DFT results

Q: What does DFT-r2SCAN give for Ge substituting for Sb in ScPd6Sb (P4/mmm) (1 in 4)?
A: The density of states within about 0.4 eV of the Fermi level is 0.398 states/eV per atom.

Task: estimate the HISS result for the (110) surface of Rb2LiAlH6 (Fm-3m) (5.6 Å film).
Answer: ionization energy 4.99 eV